Relaxed structures from a DFT study of Mo on Si's site at the C core of the Frank partial of vacancy type in SiC (P63mc)

They can include metastable forms and reference structures, such as a clean host or a free molecule. Learned potentials proposed many of the starting structures, and made any amorphous part.

The defect in the dipole's cell (C360MoSi359, charge +1, net moment 1 μB), relaxed in r2SCAN:
720
Lattice="15.9459 -19.0004 0.0069 16.0182 19.0004 0.1043 0 0 12.3107" pbc="T T T"
C 15.935 -9.074 0.031
Si 19.472 -8.434 0.049
C 21.252 -8.996 0.052
C 14.193 -6.486 0.05
C 19.479 -6.547 0.071
Si 15.981 -5.93 0.068
Si 21.235 -5.865 0.074
C 16.026 -4.058 0.103
C 21.251 -3.999 0.093
C 10.699 -3.709 0.067
Si 17.792 -3.437 0.108
Si 12.537 -3.331 0.104
C 17.866 -1.564 0.147
Si 21.356 -0.914 0.149
C 9.019 2.957 0.107
Si 10.753 3.774 0.134
Si 21.25 3.988 0.145
Si 16.035 4.058 0.146
C 10.701 5.624 0.107
Si 7.12 5.758 0.061
C 21.277 5.849 0.105
C 16.012 5.931 0.119
Si 12.467 6.387 0.112
Si 17.773 6.57 0.113
C 7.129 7.66 0.062
C 12.472 8.261 0.093
C 17.769 8.462 0.09
Si 10.664 8.689 0.082
Si 15.993 9.079 0.089
C 10.664 10.568 0.063
C 12.652 -1.496 0.188
Si 16.127 -0.934 0.157
Si 10.936 -0.844 0.207
C 16.118 0.931 0.187
C 11.002 0.953 0.218
Si 14.384 1.554 0.194
Si 19.539 1.55 0.218
C 14.294 3.412 0.152
C 19.493 3.421 0.152
C 21.275 0.915 0.301
Mo 8.976 0.933 0.513
Si 6.325 0.218 1.325
C 25.259 0.46 1.346
C 7.986 -3.341 1.437
Si 4.453 -2.324 1.433
C 4.492 -0.363 1.366
Si 0.79 0.324 1.431
C 16.788 -16.754 1.474
C 18.622 -14.203 1.523
C 13.235 -14.038 1.502
Si 15.032 -13.488 1.515
Si 20.409 -13.52 1.55
C 15.043 -11.57 1.544
C 9.732 -11.1 1.52
Si 13.286 -10.823 1.537
C 7.944 -8.391 1.505
Si 11.513 -8.149 1.54
C 6.159 -5.686 1.484
Si 7.964 -5.248 1.475
C 2.627 -2.905 1.45
Si 24.227 -1.104 1.538
C 30.896 -0.306 1.54
Si 27.187 0.531 1.48
C 6.383 2.267 1.482
Si 2.668 2.878 1.475
C 20.404 -11.591 1.575
Si 18.608 -10.997 1.563
C 18.598 -9.098 1.581
C 13.265 -8.93 1.555
C 23.925 -8.745 1.6
Si 16.829 -8.457 1.577
Si 22.118 -8.304 1.595
C 16.843 -6.568 1.603
C 22.117 -6.437 1.609
C 11.516 -6.264 1.559
Si 18.609 -5.937 1.613
Si 13.337 -5.83 1.59
Si 23.865 -5.709 1.6
C 18.643 -4.064 1.64
C 13.389 -3.977 1.635
C 23.843 -3.89 1.597
Si 15.177 -3.417 1.646
Si 20.395 -3.404 1.64
Si 9.799 -3.024 1.605
Si 25.496 -2.975 1.592
C 29.111 -2.932 1.567
C 27.367 2.52 1.564
Si 29.189 3.026 1.577
Si 8.062 3.351 1.638
Si 23.879 3.799 1.577
C 8.031 5.242 1.62
C 23.934 5.645 1.589
Si 25.755 6.001 1.602
Si 9.788 6.112 1.639
Si 20.416 6.505 1.642
C 9.8 7.989 1.624
Si 7.984 8.38 1.604
C 15.125 8.424 1.632
C 20.418 8.388 1.622
Si 23.994 8.718 1.611
Si 13.332 8.947 1.628
Si 18.656 9.073 1.624
C 13.32 10.845 1.607
C 18.64 10.972 1.606
Si 11.512 11.303 1.601
Si 22.199 11.404 1.605
Si 16.857 11.631 1.604
C 11.496 13.217 1.589
C 16.84 13.554 1.584
Si 13.217 14.09 1.581
Si 18.635 14.166 1.581
Si 14.971 16.755 1.557
C 15.261 -1.551 1.691
C 20.487 -1.544 1.681
Si 13.534 -0.911 1.717
Si 18.728 -0.937 1.69
C 13.538 0.929 1.735
C 18.692 0.927 1.746
Si 16.956 1.563 1.723
C 11.678 3.326 1.688
C 16.896 3.439 1.689
C 22.094 3.358 1.688
Si 13.414 3.993 1.686
Si 18.643 4.055 1.686
C 13.374 5.843 1.656
C 18.642 5.93 1.655
Si 15.129 6.538 1.654
C 9.854 -1.158 1.787
Si 11.793 1.512 1.776
Si 22.168 1.513 1.879
C 8.635 -0.189 2.257
C 7.212 -0.649 2.709
Si 24.48 1.274 2.832
Si 7.138 -2.577 2.944
Si 3.553 0.303 2.94
C 14.044 -16.692 3.007
Si 15.875 -16.098 3.018
C 15.916 -14.174 3.05
Si 12.383 -13.298 3.046
Si 8.847 -7.858 3.045
C 8.83 -5.957 3.028
Si 5.296 -4.975 3.017
C 5.317 -3.04 2.984
C 1.717 -0.328 2.962
C 28.061 -0.27 3.042
C 3.595 2.232 3.005
Si 5.411 2.903 3.044
Si 17.714 -13.557 3.065
C 17.719 -11.639 3.094
C 12.385 -11.384 3.072
Si 15.943 -10.97 3.088
Si 21.264 -10.882 3.122
Si 10.638 -10.572 3.062
C 15.935 -9.074 3.109
C 21.252 -8.996 3.129
C 10.6 -8.679 3.072
Si 14.178 -8.366 3.101
Si 19.473 -8.434 3.126
Si 24.799 -8.038 3.14
C 14.193 -6.486 3.126
C 19.48 -6.547 3.148
C 24.8 -6.168 3.138
Si 15.981 -5.93 3.144
Si 10.656 -5.573 3.095
Si 26.521 -5.265 3.134
C 10.698 -3.698 3.142
Si 22.99 -3.316 3.135
C 26.493 -3.336 3.128
Si 28.158 -2.333 3.101
C 23.154 -1.42 3.109
Si 29.961 0.356 3.076
C 24.699 3.092 3.094
Si 26.545 3.324 3.113
C 5.391 4.864 3.08
C 26.603 5.246 3.137
Si 7.118 5.758 3.148
Si 23.076 6.326 3.14
C 7.128 7.659 3.143
C 23.077 8.201 3.148
C 10.664 10.567 3.142
C 21.301 10.84 3.147
C 15.974 10.981 3.147
Si 14.175 11.554 3.142
Si 19.532 11.575 3.144
C 14.147 13.495 3.123
C 19.517 13.492 3.125
Si 15.927 14.186 3.12
C 15.902 16.116 3.099
Si 17.723 16.745 3.092
Si 21.235 -5.865 3.151
C 16.026 -4.058 3.178
C 21.251 -3.999 3.171
Si 17.791 -3.437 3.185
Si 12.541 -3.333 3.178
C 17.865 -1.564 3.222
Si 16.125 -0.934 3.23
Si 21.357 -0.914 3.226
C 8.991 2.87 3.198
C 14.293 3.411 3.229
C 19.493 3.421 3.229
Si 10.741 3.756 3.222
Si 21.25 3.988 3.222
Si 16.034 4.057 3.223
C 10.692 5.61 3.187
C 21.277 5.849 3.183
C 16.011 5.93 3.197
Si 12.464 6.381 3.191
Si 17.772 6.57 3.191
C 12.47 8.257 3.171
C 17.769 8.462 3.168
Si 10.663 8.688 3.161
Si 21.321 8.95 3.158
Si 15.993 9.078 3.167
C 12.662 -1.504 3.252
Si 10.951 -0.86 3.299
C 11.016 0.924 3.349
C 16.113 0.931 3.258
Si 14.377 1.553 3.267
Si 19.539 1.55 3.294
C 21.275 0.915 3.378
Si 9.206 1.034 3.536
C 4.472 -0.373 4.446
Si 6.311 0.2 4.351
C 25.259 0.459 4.424
C 7.988 -3.336 4.507
C 2.618 -2.911 4.531
Si 4.439 -2.327 4.512
Si 0.785 0.322 4.512
C 16.786 -16.755 4.551
C 18.621 -14.203 4.6
C 13.235 -14.038 4.58
Si 15.033 -13.489 4.593
Si 20.407 -13.521 4.628
C 15.043 -11.57 4.621
C 9.732 -11.1 4.597
Si 18.608 -10.997 4.64
Si 13.286 -10.823 4.615
C 13.265 -8.929 4.632
C 7.944 -8.391 4.583
Si 11.513 -8.148 4.617
C 11.517 -6.262 4.633
C 6.159 -5.686 4.561
Si 7.965 -5.242 4.554
C 29.11 -2.933 4.645
Si 24.227 -1.104 4.616
C 30.893 -0.307 4.619
Si 27.187 0.531 4.558
C 6.349 2.271 4.566
C 27.367 2.52 4.641
Si 2.665 2.877 4.555
Si 14.97 16.753 4.636
C 20.403 -11.592 4.651
C 18.598 -9.098 4.659
C 23.925 -8.745 4.678
Si 16.83 -8.457 4.654
Si 22.118 -8.304 4.673
C 16.843 -6.568 4.679
C 22.117 -6.437 4.687
Si 18.609 -5.937 4.69
Si 13.338 -5.831 4.667
Si 23.865 -5.709 4.678
C 18.644 -4.064 4.717
C 13.392 -3.98 4.71
C 23.843 -3.89 4.675
Si 15.179 -3.418 4.722
Si 20.395 -3.405 4.717
Si 9.807 -3.015 4.69
Si 25.496 -2.975 4.67
Si 29.189 3.026 4.655
Si 8.035 3.313 4.715
Si 23.879 3.798 4.654
C 8.031 5.22 4.695
C 23.934 5.645 4.667
C 13.374 5.843 4.734
C 18.642 5.93 4.733
Si 25.755 6.001 4.68
Si 9.781 6.103 4.719
Si 15.129 6.538 4.732
Si 20.416 6.505 4.72
C 9.799 7.984 4.702
Si 7.984 8.379 4.682
C 15.125 8.423 4.71
C 20.418 8.387 4.701
Si 23.994 8.718 4.688
Si 13.332 8.945 4.706
Si 18.655 9.073 4.704
C 13.32 10.843 4.684
C 18.639 10.971 4.687
Si 11.511 11.302 4.678
Si 22.199 11.404 4.684
Si 16.856 11.63 4.683
C 11.496 13.216 4.666
C 16.837 13.552 4.663
Si 13.216 14.089 4.659
Si 18.631 14.163 4.659
C 15.266 -1.553 4.766
C 20.487 -1.544 4.758
Si 13.539 -0.914 4.79
Si 18.728 -0.938 4.765
C 13.559 0.927 4.817
C 18.692 0.927 4.821
Si 16.956 1.562 4.797
C 11.68 3.323 4.77
C 16.896 3.438 4.765
C 22.093 3.358 4.765
Si 13.414 3.994 4.764
Si 18.643 4.054 4.763
C 9.933 -1.179 4.875
Si 11.824 1.51 4.864
Si 22.167 1.513 4.956
C 8.754 -0.082 5.167
C 7.277 -0.568 5.721
Si 24.48 1.274 5.91
Si 7.171 -2.524 5.999
C 1.715 -0.328 6.043
Si 3.554 0.3 6.015
C 14.044 -16.692 6.086
Si 15.875 -16.098 6.096
C 15.916 -14.174 6.128
Si 17.714 -13.557 6.143
Si 12.383 -13.298 6.123
C 12.385 -11.384 6.149
Si 10.638 -10.572 6.139
C 10.601 -8.679 6.149
Si 8.847 -7.856 6.122
C 8.832 -5.956 6.105
Si 5.308 -4.959 6.092
C 5.339 -3.013 6.058
C 28.062 -0.27 6.12
C 3.587 2.232 6.085
Si 5.402 2.906 6.113
C 17.719 -11.638 6.172
Si 15.943 -10.97 6.166
Si 21.265 -10.884 6.199
C 15.936 -9.074 6.186
C 21.252 -8.997 6.207
Si 14.178 -8.367 6.178
Si 19.472 -8.434 6.204
Si 24.799 -8.037 6.217
C 14.194 -6.488 6.203
C 19.479 -6.547 6.226
C 24.8 -6.167 6.216
Si 15.981 -5.93 6.221
Si 21.234 -5.865 6.229
Si 10.659 -5.576 6.173
Si 26.521 -5.265 6.212
C 21.251 -3.999 6.248
C 10.705 -3.709 6.22
Si 22.989 -3.316 6.213
C 26.493 -3.336 6.206
Si 28.158 -2.333 6.18
C 23.153 -1.42 6.187
Si 29.961 0.356 6.156
C 24.699 3.092 6.172
Si 26.545 3.324 6.19
C 5.386 4.868 6.159
C 26.603 5.246 6.215
Si 7.118 5.751 6.221
Si 23.076 6.326 6.217
C 7.128 7.656 6.218
C 23.077 8.201 6.226
C 12.47 8.256 6.248
C 17.769 8.461 6.247
Si 10.662 8.686 6.238
Si 21.321 8.951 6.236
Si 15.993 9.078 6.245
C 10.664 10.566 6.219
C 21.302 10.841 6.225
C 15.974 10.981 6.225
Si 14.175 11.554 6.22
Si 19.536 11.58 6.222
C 14.146 13.494 6.201
C 19.525 13.501 6.202
Si 15.926 14.186 6.199
C 15.901 16.115 6.178
Si 17.721 16.746 6.171
C 16.028 -4.059 6.255
Si 17.793 -3.438 6.262
Si 12.547 -3.337 6.254
C 17.869 -1.565 6.299
C 12.686 -1.51 6.333
Si 16.131 -0.935 6.306
Si 21.356 -0.914 6.304
C 16.124 0.929 6.336
Si 14.392 1.552 6.345
C 8.992 2.865 6.273
C 14.296 3.411 6.306
C 19.493 3.42 6.307
Si 10.738 3.753 6.299
Si 21.25 3.988 6.3
Si 16.036 4.057 6.301
C 10.691 5.608 6.264
C 21.277 5.849 6.261
C 16.012 5.93 6.274
Si 12.462 6.38 6.269
Si 17.773 6.57 6.268
Si 10.978 -0.868 6.376
C 11.045 0.921 6.43
Si 19.538 1.55 6.371
C 21.274 0.915 6.455
Si 9.228 1.028 6.567
Si 6.353 0.232 7.399
C 4.496 -0.36 7.515
C 25.259 0.46 7.502
C 16.786 -16.754 7.631
C 6.164 -5.679 7.637
Si 7.968 -5.232 7.626
C 7.997 -3.321 7.576
C 2.628 -2.904 7.607
Si 4.453 -2.312 7.585
Si 0.791 0.323 7.591
Si 27.186 0.531 7.636
C 6.354 2.285 7.641
Si 2.665 2.877 7.632
C 18.62 -14.203 7.679
C 13.235 -14.038 7.658
Si 15.033 -13.489 7.671
Si 20.406 -13.518 7.705
C 15.043 -11.571 7.699
C 20.403 -11.589 7.729
C 9.732 -11.1 7.675
Si 18.608 -10.996 7.718
Si 13.287 -10.823 7.693
C 18.598 -9.097 7.736
C 13.267 -8.93 7.71
Si 16.829 -8.457 7.732
C 7.945 -8.39 7.66
Si 11.515 -8.151 7.694
C 11.52 -6.269 7.71
Si 13.34 -5.834 7.744
Si 25.496 -2.975 7.747
C 29.11 -2.932 7.724
Si 24.226 -1.103 7.694
C 30.896 -0.306 7.699
C 27.367 2.52 7.719
Si 29.189 3.026 7.733
Si 23.878 3.799 7.732
C 23.934 5.645 7.744
C 11.496 13.216 7.744
C 16.841 13.555 7.741
Si 13.217 14.089 7.737
Si 18.637 14.169 7.736
Si 14.971 16.754 7.714
C 23.925 -8.744 7.755
Si 22.117 -8.304 7.751
C 16.842 -6.567 7.758
C 22.116 -6.437 7.765
Si 18.608 -5.937 7.768
Si 23.864 -5.709 7.755
C 18.643 -4.064 7.796
C 13.397 -3.984 7.787
C 23.842 -3.89 7.752
Si 15.183 -3.419 7.8
Si 20.394 -3.405 7.796
Si 9.817 -3.015 7.76
C 15.279 -1.555 7.844
C 20.487 -1.544 7.836
Si 18.728 -0.938 7.845
Si 8.039 3.317 7.782
C 11.686 3.327 7.845
C 16.897 3.438 7.843
C 22.093 3.358 7.843
Si 13.418 3.996 7.84
Si 18.644 4.054 7.841
C 8.031 5.222 7.77
C 13.376 5.845 7.811
C 18.642 5.93 7.811
Si 25.755 6.002 7.758
Si 9.78 6.106 7.794
Si 15.13 6.539 7.809
Si 20.417 6.505 7.798
C 9.798 7.986 7.779
Si 7.983 8.38 7.758
C 15.125 8.424 7.788
C 20.418 8.388 7.778
Si 23.995 8.719 7.766
Si 13.332 8.945 7.783
Si 18.656 9.075 7.781
C 13.32 10.844 7.762
C 18.641 10.974 7.764
Si 11.511 11.302 7.756
Si 22.202 11.409 7.761
Si 16.858 11.632 7.76
C 9.947 -1.179 7.942
Si 13.558 -0.915 7.864
C 13.577 0.927 7.894
C 18.694 0.926 7.9
Si 11.846 1.515 7.932
Si 16.959 1.561 7.877
Si 22.166 1.513 8.034
C 8.768 -0.068 8.202
C 7.288 -0.552 8.788
Si 24.479 1.274 8.988
C 5.349 -3.006 9.133
Si 7.18 -2.515 9.069
C 1.732 -0.325 9.122
Si 3.582 0.305 9.089
C 14.044 -16.692 9.164
Si 15.875 -16.098 9.174
C 15.916 -14.173 9.206
Si 17.714 -13.556 9.221
Si 12.383 -13.298 9.201
C 12.385 -11.384 9.227
Si 15.943 -10.97 9.244
Si 10.638 -10.571 9.217
C 10.601 -8.678 9.227
Si 8.847 -7.855 9.199
C 8.832 -5.952 9.181
Si 10.663 -5.583 9.246
Si 5.312 -4.953 9.168
C 28.062 -0.269 9.198
Si 29.962 0.356 9.233
C 3.597 2.236 9.164
Si 5.41 2.914 9.184
C 24.699 3.092 9.25
C 5.388 4.872 9.237
Si 17.731 16.75 9.248
C 17.719 -11.638 9.25
Si 21.264 -10.882 9.276
C 15.935 -9.074 9.264
C 21.251 -8.995 9.285
Si 14.178 -8.366 9.257
Si 19.472 -8.434 9.282
Si 24.799 -8.037 9.295
C 14.193 -6.486 9.284
C 19.479 -6.546 9.304
C 24.799 -6.167 9.293
Si 15.98 -5.93 9.301
Si 21.234 -5.865 9.307
Si 26.521 -5.265 9.29
C 16.026 -4.058 9.336
C 21.251 -3.999 9.326
C 10.714 -3.72 9.288
Si 17.792 -3.438 9.341
Si 12.554 -3.341 9.329
Si 22.989 -3.316 9.291
C 26.493 -3.336 9.284
Si 28.158 -2.332 9.257
C 23.153 -1.42 9.265
C 9.002 2.876 9.344
Si 26.545 3.324 9.268
C 26.603 5.247 9.292
C 10.693 5.615 9.34
Si 7.117 5.759 9.292
C 21.277 5.849 9.339
Si 23.076 6.327 9.295
Si 12.465 6.383 9.345
Si 17.774 6.571 9.346
C 7.127 7.661 9.293
C 23.077 8.202 9.303
C 12.47 8.259 9.326
C 17.77 8.463 9.324
Si 10.662 8.689 9.315
Si 21.322 8.952 9.313
Si 15.994 9.08 9.322
C 10.664 10.567 9.296
C 21.304 10.844 9.302
C 15.975 10.983 9.303
Si 14.176 11.555 9.297
Si 19.538 11.583 9.299
C 14.148 13.496 9.279
C 19.529 13.505 9.279
Si 15.929 14.188 9.276
C 15.907 16.118 9.256
C 17.868 -1.565 9.381
C 12.702 -1.515 9.405
Si 11.006 -0.872 9.426
Si 16.129 -0.935 9.39
Si 21.356 -0.914 9.382
C 16.127 0.929 9.418
Si 14.396 1.553 9.425
C 14.298 3.412 9.384
C 19.493 3.42 9.385
Si 10.747 3.764 9.371
Si 21.25 3.988 9.377
Si 16.038 4.058 9.378
C 16.013 5.931 9.352
C 11.069 0.917 9.487
C 21.274 0.915 9.534
Si 19.538 1.55 9.451
Si 9.268 1.05 9.592
Si 6.392 0.263 10.485
C 4.532 -0.355 10.604
C 25.259 0.46 10.579
C 16.789 -16.754 10.708
C 13.235 -14.038 10.735
Si 15.033 -13.488 10.748
C 7.945 -8.39 10.737
C 6.166 -5.677 10.715
Si 7.97 -5.233 10.704
C 8.004 -3.317 10.656
C 2.637 -2.899 10.685
Si 4.467 -2.309 10.662
Si 0.794 0.324 10.665
Si 27.186 0.531 10.713
C 6.373 2.294 10.718
Si 2.668 2.878 10.708
C 18.622 -14.202 10.757
Si 20.409 -13.519 10.783
C 15.043 -11.57 10.777
C 20.404 -11.59 10.808
C 9.732 -11.099 10.752
Si 18.608 -10.997 10.796
Si 13.287 -10.823 10.77
C 18.598 -9.097 10.814
C 13.266 -8.93 10.789
C 23.924 -8.744 10.833
Si 16.829 -8.457 10.81
Si 22.117 -8.303 10.828
Si 11.514 -8.15 10.773
C 16.842 -6.567 10.836
C 22.116 -6.436 10.843
C 11.517 -6.265 10.791
Si 18.609 -5.937 10.846
Si 13.337 -5.831 10.826
Si 23.864 -5.709 10.833
C 23.842 -3.89 10.83
Si 9.831 -3.044 10.822
Si 25.496 -2.975 10.825
C 29.111 -2.932 10.801
Si 24.226 -1.103 10.771
C 30.898 -0.306 10.775
C 27.367 2.52 10.797
Si 29.189 3.026 10.811
Si 23.879 3.799 10.81
C 8.031 5.238 10.841
C 23.934 5.645 10.822
Si 25.755 6.002 10.835
Si 7.983 8.381 10.835
Si 23.995 8.719 10.843
C 13.32 10.845 10.839
C 18.642 10.976 10.841
Si 11.512 11.303 10.833
Si 22.202 11.409 10.838
Si 16.859 11.634 10.838
C 11.496 13.217 10.822
C 16.844 13.557 10.818
Si 13.217 14.09 10.814
Si 18.641 14.173 10.813
Si 14.973 16.755 10.791
C 18.643 -4.064 10.874
C 13.391 -3.978 10.873
Si 15.179 -3.417 10.881
Si 20.394 -3.404 10.874
C 15.266 -1.552 10.93
C 20.487 -1.544 10.915
Si 18.728 -0.937 10.924
Si 8.06 3.337 10.852
C 11.688 3.336 10.918
C 16.896 3.438 10.922
C 22.093 3.358 10.921
Si 13.422 3.999 10.917
Si 18.643 4.054 10.92
C 13.377 5.847 10.889
C 18.642 5.93 10.889
Si 9.784 6.112 10.871
Si 15.131 6.54 10.886
Si 20.416 6.506 10.875
C 9.799 7.99 10.856
C 15.126 8.425 10.865
C 20.418 8.388 10.855
Si 13.333 8.947 10.86
Si 18.656 9.076 10.858
C 9.978 -1.213 10.976
Si 13.54 -0.91 10.95
C 13.569 0.93 10.972
C 18.693 0.927 10.98
Si 11.837 1.525 10.997
Si 16.958 1.562 10.958
Si 22.167 1.513 11.112
C 8.854 -0.155 11.153
C 7.404 -0.531 11.891
Si 24.479 1.274 12.065
C 14.044 -16.692 12.24
Si 5.316 -4.955 12.247
C 5.361 -2.996 12.213
Si 7.205 -2.537 12.173
C 1.729 -0.325 12.195
Si 3.572 0.307 12.162
C 3.599 2.235 12.24
Si 15.875 -16.098 12.251
C 15.916 -14.173 12.283
Si 17.714 -13.556 12.298
Si 12.383 -13.298 12.279
C 17.719 -11.638 12.328
C 12.385 -11.384 12.305
Si 15.943 -10.97 12.321
Si 10.638 -10.571 12.295
C 10.6 -8.678 12.306
Si 14.178 -8.366 12.335
Si 8.846 -7.857 12.277
C 8.83 -5.955 12.26
Si 10.658 -5.58 12.331
Si 28.158 -2.332 12.334
C 23.153 -1.42 12.343
C 28.062 -0.269 12.275
Si 29.962 0.356 12.309
Si 5.415 2.906 12.26
C 24.699 3.092 12.327
Si 26.545 3.324 12.346
C 5.392 4.865 12.317
C 15.906 16.118 12.332
Si 17.729 16.749 12.323
Si 21.265 -10.882 12.355
Si 24.799 -8.037 12.373
C 24.799 -6.167 12.371
Si 26.521 -5.265 12.367
Si 22.99 -3.316 12.368
C 26.493 -3.336 12.361
C 26.603 5.247 12.37
Si 23.076 6.327 12.373
C 23.077 8.202 12.38
Si 21.321 8.951 12.39
C 21.303 10.842 12.378
C 15.975 10.982 12.379
Si 14.175 11.555 12.375
Si 19.539 11.583 12.376
C 14.148 13.496 12.356
C 19.531 13.508 12.357
Si 15.929 14.188 12.353
